Simulation summary

According to HSE, Cu3Ni2RhO6 [C2/m] has a computed Eg of 0.0 eV. According to r2SCAN+U, V2OF5 [C2] has a computed Eg of 1.3 eV. At the HSE level, Eu2Co(BO3)2 [C2/m] shows a computed Eg of 1.2 eV. According to HSE, Rb3NpPu2Se6 [C2/m] has a computed Eg of 1.9 eV. At the HSE level, K2Te2O5 [P2_1/c] shows a computed Eg of 4.6 eV. At the r²SCAN level, BaIn2Sn3 [P6/mmm] shows a computed Eg of 0.0 eV. At the HSE level, PuH2Cl8 [P-1] shows a computed Eg of 1.4 eV. According to r²SCAN, Ni2Pd6Zn [Fmmm] has a computed Eg of 0.0 eV. At the HSE level, Tl2PbUSe4 [P2/m] shows a computed Eg of 1.4 eV. At the r²SCAN level, sodalite-type Na4Al3Si3O12(BH4) shows a computed Eg of 5.7 eV. According to HSE, K6NbAs3O [P2_13] has a computed Eg of 1.8 eV. At the HSE level, RbCaScCl6 [P-31c] shows a computed Eg of 5.9 eV. According to HSE, Er6NiI10 [P-1] (remark: 4f levels left out) has a computed Eg of 1.0 eV. According to r²SCAN, Sc4Ag3Au2 [P-3m1] has a computed Eg of 0.0 eV. At the HSE level, KSr2SbBr8 [P2/m] shows a computed Eg of 3.3 eV. At the r²SCAN level, BiScWO6 [P-31c] shows a computed Eg of 1.8 eV. At the HSE level, Ga4GeSb2Se [I-42m] shows a computed Eg of 0.7 eV. According to r²SCAN, Mg2Ir3Sn2 [R-3m] has a computed Eg of 0.0 eV. At the HSE level, Pa3TeBr7 [P3m1] shows a computed Eg of 0.6 eV. At the HSE level, tetragonal CsSnI3 shows a computed Eg of 0.7 eV. At the HSE level, CdCoPuO6 [P-31c] shows a computed Eg of 2.4 eV. According to r²SCAN, L12 TiPd3 has a computed Eg of 0.0 eV. At the r²SCAN level, Ti2Pd8As [Immm] shows a computed Eg of 0.0 eV. At the r2SCAN+U level, PbInCrF6 [P-31c] shows a computed Eg of 2.3 eV. According to HSE, Ba2GaTeSe5 [Cmc21] has a computed Eg of 0.0 eV. At the HSE level, KTl2Sb [Cmcm] shows a computed Eg of 0.0 eV. According to r2SCAN+rVV10, RbCaSbS4 [P2_1/m] has a computed Eg of 2.4 eV. According to HSE, V(PO4)Cl [C2/c] has a computed Eg of 2.7 eV. According to r2SCAN+U, CrTaNbO6 [P42nm] has a computed Eg of 0.2 eV. At the r²SCAN level, Co5Ni6Rh [Cmmm] shows a computed Eg of 0.0 eV. At the HSE level, Rb3CeDy2S6 [C2/m] (remark: 4f levels left out) shows a computed Eg of 3.0 eV. According to r²SCAN, Sr4GeSb [C2/c] has a computed Eg of 0.0 eV.